Computed values

r2SCAN+rVV10 with HSE06 band edges predicts that CaF2(110) (Fm-3m) deposited on Ga2AsP(100) (P-4m2) [zincblende (110)] has a ΔE_v (film relative to the substrate) of -5.49 eV and a ΔE_c (film relative to the substrate) of 2.24 eV. r2SCAN+rVV10 with HSE06 band edges predicts that InSe(0001) (P6_3/mmc) deposited on CaF2(111) (Fm-3m) has a ΔE_v (film relative to the substrate) of 4.00 eV and a ΔE_c (film relative to the substrate) of -4.37 eV.